[DFT (r2SCAN)] CaYAlO4 [Cmcm, No. 63]: shear modulus = 115 GPa, Young's modulus = 285 GPa
[DFT (r2SCAN)] Zr3N [R-3c, No. 167], (10-10) facet: surface energy = 2.04 J/m2
[PET-MAD, on structures that it relaxed and DFT didn't] MgCu4In [F-43m, No. 216], (100) facet (remark: on (100), O next to Mg, H to Cu and Mg): barrier to splitting adsorbed H2O by a learned potential, which relaxed the structures = 0.76 eV, transition-state energy for splitting H2O by a learned potential, which relaxed the structures = -0.20 eV
[r2SCAN+rVV10] CdAlBiTe [R3m, No. 160], neutral tellurium-site vacancy: change of the net moment by a vacancy = 0.00 μB
[DFT (r2SCAN)] TiGeSi [Cmcm, No. 63], (010) facet (remark: on (010), O next to Ge, H to Ge and Ti): barrier to splitting adsorbed H2O in r2SCAN = 1.16 eV, barrier to splitting gaseous H2O in r2SCAN = 0.88 eV, transition-state energy for splitting H2O in r2SCAN = 0.884 eV
[DFT (r2SCAN)] Cu3TaSe2S2 [Cmm2], (110) surface: ionization potential = 4.73 eV
[DFT (r2SCAN)] Cu3AsTe4 [I-42m], (112) surface: surface energy = 0.31 J/m2
[DFT (r2SCAN)] Fe2B2O5 [P-1, No. 2]: magnetic moment = 0.00 μB/atom
[DFT (r2SCAN)] WRh [Pmma], (001) surface (remark: on (001), next to Rh and W): barrier to splitting gaseous N2 in r2SCAN = 0.57 eV, barrier to splitting adsorbed N2 in r2SCAN = 1.01 eV, transition-state energy for splitting N2 in r2SCAN = 0.572 eV, energy of N2's fragments side by side in r2SCAN = 0.12 eV
[r2SCAN+rVV10] HeBa3In2O6 [I4/mmm], (001) surface: semilocal ionisation energy = 4.44 eV, semilocal electron affinity = 1.96 eV
[DFT (r2SCAN)] BiMg2VO6 [Cmcm, No. 63]: density = 5.07 g/cm³, energy above competing phases = 6 meV/atom, cohesive energy = 5.22 eV/atom [observed: density 5.093 g/cm³ (single crystal, calculated from X-ray cell, single-crystal X-ray diffraction)]
[DFT (r2SCAN)] BaSrSiS4 [Pnma, No. 62]: volume = 25.0 Å³/atom
[r2SCAN+rVV10] ScCdSn [I4/mmm, No. 139]: magnetic moment = 0.00 μB/atom
[hybrid DFT (HSE06)] SrMgF4 [Cmc21, No. 36]: theoretical band gap = 9.23 eV
[DFT (r2SCAN)] Tb4GaS3 [Pm-3m] (remark: 4f moments left out): magnetic moment = 0.00 μB/atom
[DFT (r2SCAN)] PrGd7Ga8O24 [Cm, No. 8]: bulk modulus = 195 GPa
[DFT (r2SCAN)] Mo7Cr [R-3m, No. 166], (0001) facet: work function = 3.95 eV
[DFT (r2SCAN)] Mn5Ga3 [Cmmm]: formation energy = -0.18 eV/atom
[G0W0 from r2SCAN (with r2SCAN's spin-orbit coupling added)] Mg2CdTe3 [Cc, No. 9]: theoretical least direct gap by G0W0 with spin-orbit coupling = 2.97 eV, theoretical excess of the least direct gap over the band gap by G0W0 with spin-orbit coupling = 0.00 eV
[hybrid DFT (HSE06)] In2SnS4 [C2/m, No. 12]: theoretical band gap = 0.84 eV
[DFT (r2SCAN)] Ta4ReAs4 [I4/m, No. 87]: formation energy = -0.53 eV/atom
[r2SCAN+rVV10, against HSE06's band edges] Cd8Te7Se [F-43m, No. 216], chlorine interstitial defect: defect's donor level, below the conduction-band bottom = 0.86 eV, defect's acceptor level, above the valence-band top = 0.54 eV, defect's deepest level, from the nearer band edge = 0.54 eV
[r2SCAN+rVV10] olivine LiMgAsO4: magnetic moment = 0.00 μB/atom
[r2SCAN+rVV10] LiMgGaF6 [P42nm, No. 102]: theoretical band gap = 7.25 eV